First-principles data

Task: estimate the LAK on r2SCAN geometries result for an In atom (neighbours O at 2.09, 2.12, 2.13, 2.18 and 2.27 Å; nearest metal Ga at 3.06 Å; 4.82 Å from the defect) at an O vacancy (charge +1; the missing O was bonded to 3 In and 1 Zn; nearest metals In at 1.8 Å, Zn at 1.9 Å, In at 2.5 Å, In at 2.6 Å and Ga at 3.5 Å) in amorphous form of InGaZnO4 (remark: a learned potential made the glass; this form is never the stable one in HSE06).
Answer: Ns↑ − Ns↓ in the atom's PAW sphere 0.001 electrons, p component of the local spin magnetization in the PAW sphere 0.001 electrons and d contribution to the atomic spin moment inside the PAW sphere 0.001 electrons

Q: What does HSE give for the (V_Si–As_Si) defect complex in 4H-SiC (4H polytype, charge -1, spin 1, on the quasi-cubic site of Si and the quasi-cubic site of Si, about C1 symmetry, nucleus: C with 3 Si at 1.80 to 1.81 Å, 3.34 Å from the atom with the most spin)?
A: The isotropic HFCC for ¹³C is 40.0 MHz, the axial component b of the carbon-13 hyperfine tensor (A∥ = a + 2b) is 9.45 MHz, the spin density integrated over the atom's Voronoi cell is 0.214 electrons, the Ns↑ − Ns↓ in the atom's PAW sphere is 0.015 electrons and the integrated p spin density inside the atomic PAW sphere is 0.109 electrons.

Q: What does one-shot HSE06 on r2SCAN+rVV10 orbitals and geometries give for a t-HfO2 (110) slab in vacuum (P42/nmc, 6 cation layers) (indices based on a 3.6 × 3.6 × 5.2 Å unit cell, +3% in-plane biaxial strain, no adsorbates, symmetry imposed) (remark: this method missed its lab check; keeps its phase only while its symmetry is held; the k-mesh can miss a band edge)?
A: The mean bulk-based ionization potential (IP) of the top and bottom surfaces is 8.68 eV.

Q: What does r2SCAN-D4/SMD//B3LYP-D4 give for the Zr-O hydrolysis step in acidic wet etching of ZrO2 (modeled by the Zr(OH)3-OZr(OH)3 cluster) with aqueous H3O⁺ (3 more waters included explicitly, 1 mol dm⁻³ etchant, proceeds by hydrolysis) (remark: this method missed its lab check; includes the metal's uptake of water; the metal may hold too few waters; forms with a further bridge, which can be much lower, were left out)?
A: The Gibbs free energy of the reactant complex relative to the separated reactants at 25 °C is -75.9 kJ mol⁻¹, the Gibbs free energy of activation for Zr–O bond cleavage at 25 °C relative to the separated reactants is -26.0 kJ mol⁻¹ and the Gibbs free energy of the product complex relative to the separated reactants at 25 °C is -64.2 kJ mol⁻¹.

Task: estimate the B2GP-PLYP-D3(BJ)//ωB97X-D3(BJ) result for the gas-phase dissociative electron attachment e⁻ + CF3CN → CF2CN + F⁻ (parent molecule: trifluoroacetonitrile) (remark: not checked against measurements).
Answer: thermochemical reaction threshold ΔE(0 K) 1.61 eV

Task: estimate the optB88-vdW//rev-vdW-DF2 result for Mo(CH2CHCH2)(CO)* → Mo(CO)* + CH2CHCH2* on Mo(321) (remark: this method puts whole depositions too far uphill).
Answer: ΔrE for separately adsorbed species 0.14 eV

Task: estimate the rev-vdW-DF2 result for SiH2I2_ad on the Si termination of tetragonal MoSi2(112) already bearing O adatoms at an areal density of 12.1 nm⁻² (slab cell with a surface area of 1.24 nm²) (remark: this method missed its lab check on clean surfaces; the surface itself rearranges; the layer has a lower arrangement that the search missed; may include a further rebuilding of the surface; it binds differently on the clean surface).
Answer: adsorption energy relative to that on the clean surface (positive = destabilized) -0.09 eV

Task: estimate the scalar-relativistic CCSD(T) result for an isolated system of one neutral beryllium atom and one neutral oxygen atom (most stable electronic state found, E = 0 for the dissociated atoms) (remark: not checked against measurements).
Answer: interaction energy at a separation of 0.9 Å 7.211 eV, interaction energy at a separation of 1 Å 0.978 eV, interaction energy at a separation of 1.1 Å -2.325 eV and interaction energy at a separation of 1.2 Å -3.878 eV

Q: What does r2SCAN ΔSCF on r2SCAN+rVV10 geometries give for a C atom (bonded to 2 H, C and Al, and to Ti of the surface) of intact adsorbed AlEt3 on clean (001) face of TiSi2 in the C54 structure (surface coverage 0.64 nm⁻²) (remark: not checked against measurements; the thin slab distorts; the surface is metastable, as it has a lower form)?
A: The core-level C 1s binding-energy shift (relative to C bonded to 2 H, C and Al in gaseous AlEt3, after adding the adsorbate-free surface's work function) is -1.53 eV, the initial-state part of the C 1s shift (relative to C bonded to 2 H, C and Al in gaseous AlEt3, after adding the adsorbate-free surface's work function) is 0.98 eV and the final-state (screening) part of the C 1s shift (relative to C bonded to 2 H, C and Al in gaseous AlEt3, after adding the adsorbate-free surface's work function) is -2.51 eV.

Task: estimate the r²SCAN result for interstitial O in amorphous In-Ga-Zn oxide (In:Ga:Zn = 2:1:2) (at a site where it rests at charge 0 as a peroxide ion, with O bonded to Ga at 2.12 Å, In at 2.23 Å, and O bonded to Ga at 1.94 Å, Zn at 1.97 Å) (remark: a learned potential made the glass; not checked against measurements, and a related check on crystals missed; a single hole may be bound too weakly; one site in one model).
Answer: effective correlation energy U -0.30 eV

Q: What does r²SCAN give for an O atom (bonded to 4 Ga; to 3 Ga without the defect; 2.80 Å from the defect) at interstitial H (charge +1; as a hydroxyl; nearest metals Ga at 2.4 Å, Ga at 2.5 Å, Ga at 2.5 Å, Ga at 2.7 Å and Ga at 2.8 Å) in amorphous form of Ga2O3 (remark: not checked against measurements; a learned potential made the glass; without the cell's charged background, about 0.2 eV higher per unit of positive charge; with the core hole its sign may differ)?
A: The O 1s BE shift (initial state only) vs. mean O BE of the defect-free film is -0.12 eV and the initial-state O 1s core-level binding energy shift relative to the same atom in the defect-free structure is 0.13 eV.

Task: estimate the r2SCAN+rVV10 result for the etch step (*O)2SiF2 + CHF3(g) → (*O)SiF3 + *OCHF2 (CHF3 breaking the Si-O back bond) on a-SiO2 surface at a coverage of 4.1 F nm⁻² (central Si with r(Si–F) = 1.56, 1.58 Å and r(Si–O) = 1.60, 1.61 Å before reaction, scissile bond 1.61 Å, A_cell = 1.45 nm²) (remark: this method missed its lab check on barriers; one patch of a glass that a learned potential made; one site of one small amorphous model; the surface is metastable, as it has a lower form).
Answer: energy barrier from the adsorbed reactants to the transition state 2.54 eV, saddle-point energy relative to the separated-reactant asymptote 2.16 eV, reverse activation energy 2.33 eV and overall barrier height (largest energy of any state relative to any preceding state) 2.54 eV

Task: estimate the r2SCAN+rVV10 result for wurtzite Al0.86Sc0.14N(0001) sandwiched between short-circuited Ru(0001) electrodes (8 cation planes thick, ordered alloy with zigzag chains of the rarer cation, hcp Ru strained to fit the film, abrupt single-domain model, at the interface that the polarization points away from) (remark: not checked against measurements).
Answer: density of atomic contacts across the interface between film-side N and electrode-side Ru 18.1 per nm², shortest N(film)–Ru(electrode) distance 2.12 Å, mean interfacial bond length between film N and electrode Ru 2.30 Å, density of atomic contacts across the interface between film-side Al and electrode-side Ru 16.4 per nm², shortest Al(film)–Ru(electrode) distance 2.71 Å and mean interfacial bond length between film Al and electrode Ru 2.90 Å

Task: estimate the DD-r2SCAN result for La on Hf's site in HfSiO4 in I41/amd (in its lowest form at each charge) (remark: not checked against measurements).
Answer: relaxation volume for q = +1, EF at the VBM 19.4 Å3 and relaxation volume at charge +1, Fermi level at the bottom of the conduction band 23.3 Å3

Task: estimate the r²SCAN result for the Al adatom on fcc Al(210) (ideal bulk termination) (remark: not checked against measurements; this ideal face wouldn't be stable in equilibrium).
Answer: Vineyard pre-exponential factor of the jump rate along [001] 7.3 THz and magnitude of the imaginary frequency at the saddle point, along [001] 0.2 THz

Q: What does r²SCAN give for C diffusion in bulk Rh (remark: this method missed its lab check)?
A: The activation enthalpy of diffusion, including any defect formation enthalpy is 1.61 eV.

Task: estimate the HISS + transition-state theory with r2SCAN prefactors result for oxygen vacancy (V_O) in amorphous gallium zinc oxide with Ga:Zn = 5:1 (average over samples) (remark: a learned potential made the glass; not checked against measurements).
Answer: base-10 logarithm of the defect diffusivity in cm²/s at 100 °C in the +2 charge state -24.4, base-10 logarithm of the defect diffusivity in cm²/s at 200 °C in the +2 charge state -19.5, base-10 logarithm of the defect diffusivity in cm²/s at 300 °C in the +2 charge state -16.3 and base-10 logarithm of the defect diffusivity in cm²/s at 400 °C in the +2 charge state -14.0

Task: estimate the r²SCAN result for I trapped at a vacancy of Al in Al3Sc in Pm-3m (remark: not checked against measurements; the small cell strains the interstitial, raising its energy).
Answer: log10 of the vacancy-to-host-atom ratio at which half of the iodine is trapped at 100 °C -53.8, log10 of the vacancy-to-host-atom ratio at which half of the iodine is trapped at 400 °C -29.8 and log10 of the vacancy-to-host-atom ratio at which half of the iodine is trapped at 800 °C -18.7

Q: What does r2SCAN+rVV10 give for HfCl4 adsorbed on a full inhibitor layer of CF3COOH (bound by CF3COOH + NH2* → C2O2F3* + NH3; 3.4 per nm²) on amorphous Si3N4, surface groups: 4.3 NH2/nm² + 4.3 NH/nm² (in-plane cell area 1.16 nm²) (remark: not checked against measurements; one patch of a glass that a learned potential made; the slab has a lower form)?
A: The molecular adsorption energy (negative if bound) is -1.09 eV.

Q: What does r²SCAN give for S incorporated on an interfacial Ru lattice site in a commensurate RuAl(110)/Ti(0001) heterostructure (occupying the Ru lattice site 0.1 Å from the boundary plane, 1.26 nm² of interface per impurity atom, 10:18 surface cell coincidence, in-plane misorientation 5.3°, Ti slab strained by -2.2% and -4.2%) (remark: not checked against measurements; an idealized interface, with no sites tried inside the Ti; the solute relaxes over 1 Å off that site)?
A: The solute binding energy relative to a substitutional site in bulk RuAl, negative if bound is -0.98 eV.

Task: estimate the DD-r2SCAN result for interstitial C in zinc-blende SiGe in F-43m (an ordered alloy, net spin 1 μB at charge +1 and 0 μB at charge 0) (remark: such barriers missed their lab check, and real ones can be far lower).
Answer: ΔEb for electron capture, q = +1 (classical, from potential energy curves along the configuration coordinate) 1.17 eV, activation barrier for capture of an electron at charge +1, Marcus model 1.21 eV, ΔEb for hole capture, q = 0 (classical, from potential energy curves along the configuration coordinate) 0.09 eV and hole capture barrier from Marcus theory (initial charge state 0) 0.07 eV

Q: What does r2SCAN+rVV10 give for the reaction Ta-O + HF → Ta-F + H-O of one molecule with one Ta-O bond in amorphous Ta2O5 network (for one 2.06 Å Ta–O bond chosen for its low-energy transition state, attacked Ta coordinated by 5 O, leaving O by 2 Ta, Ta–O–Ta angle 139°) (remark: a learned potential made the glass; other bonds change too)?
A: The change in zero-point energy on forming the prereaction complex from the gas-phase molecule and the empty glass is 0.07 eV.

Task: estimate the r2SCAN-D4//ωB97X-D3(BJ) result for the gas-phase dissociative ionization e⁻ + BOI → BO + I⁺ + 2 e⁻ (remark: not checked against measurements).
Answer: thermochemical reaction threshold ΔE(0 K) 13.92 eV

Q: What does r²SCAN give for a vacancy of N in BN in F-43m (charge +1) (remark: such values missed their lab check)?
A: The initial-state EB(defective) − EB(pristine) for N 1s, averaged over 12 atoms 2.5 Å from the defect center is 0.82 eV.

Q: What does B3LYP-D4/C-PCM give for the second transition state in the aqueous cleavage of the Ta-N bond of TaO(OH)2-NHTaO(OH)2 (a cluster model of the oxidised surface of a nitride of Ta) by H3PO4 (3 further explicit waters, etchant at 1 mol/L, a path on which the metal first binds the new group; at this point: Ta-N breaks)?
A: The length of the Ta–N bond to the leaving group is 3.181 Å and the abs(ν_imag) is 67 cm⁻¹.

Q: What does r2SCAN-D4//ωB97X-D3(BJ) give for the gas-phase ion-pair formation e⁻ + AlH2(NHtBu) → AlH(NHtBu)⁺ + H⁻ + e⁻ (remark: not checked against measurements)?
A: The thermochemical reaction threshold ΔE(0 K) is 9.05 eV.

Task: estimate the r²SCAN result for IrAl (CsCl prototype), Σ3 (111)[1-10] symmetric tilt grain boundary, Ti on Al site (lowest-energy site, one solute atom per 0.62 nm²).
Answer: closest Ti-Ir separation at the solute atom 2.76 Å, closest Ti-Al separation at the solute atom 3.13 Å, atoms-in-molecules (AIM) charge of the Ti solute atom 1.63 e and titanium solute atomic volume from Voronoi analysis 17.4 Å3

Q: What does PBE0-D3(BJ)//ωB97X-D3(BJ) give for the gas-phase dissociative electron attachment e⁻ + HfCpF → HfCp⁻ + F (remark: not checked against measurements)?
A: The thermochemical reaction threshold ΔE(0 K) is 6.33 eV.

Task: estimate the DD-PBE0 result for diffusion of the pair of substitutional As and a vacancy on Si sites in bulk diamond-cubic Si (charge 0) (remark: not checked against measurements).
Answer: migration energy (Em) 1.11 eV

Q: What does PBE0-D3(BJ) on r2SCAN+rVV10 geometries give for the reaction P-O + H2O → P-OH + H-O of one molecule with one P-O bond in Si32P4O74 model of phosphosilicate glass with one phosphorus atom per eight silicon atoms (one scissile bond (1.56 Å, chosen for a low TS), attacked P center bound to 4 O, leaving-group O to 1 P and 1 Si at 153° to the scissile bond) (remark: the glass is a bond-switching model)?
A: The calculated electronic gap of the cell at k = 0 before the gas molecule enters is 7.85 eV, the calculated Eg(Γ) of the cell in the reactant complex is 7.66 eV and the calculated band gap Eg of the simulation cell (Γ point, product) is 7.76 eV.

Q: What does one-shot HSE06 on r2SCAN+rVV10 orbitals and geometries give for a Pbcn GeO2 (110) slab model (α-PbO2 prototype, 5 cation layers, no substrate) (clean slab, indexed to a 4.3 × 5.3 × 4.8 Å bulk cell) (remark: not checked against measurements; the k-mesh can miss a band edge)?
A: The average ionization potential of the two surfaces is 8.86 eV, the χ (mean of both faces) is 5.24 eV and the calculated energy band gap (counting any surface states) is 3.63 eV.

Task: estimate the a mean-field microkinetic model on RPBE//rev-vdW-DF2 (worse than guessing on published processes) result for TaSi2-on-TaSi2(10-12) thermal ALD (Si-terminated starting surface, TaI5 pulse then SiH4 pulse) (doses: 10 Pa for 2 s then 100 Pa for 10 s, with 5 s purges) (remark: this model missed its lab check; growth from the precursor alone may be false; saturation is unsure, as dense layers rebuild the surface; self-limited growth).
Answer: net Si deposition per ALD cycle at 400 °C 6.2 atoms/nm² and net Ta deposition per ALD cycle at 400 °C 3.1 atoms/nm²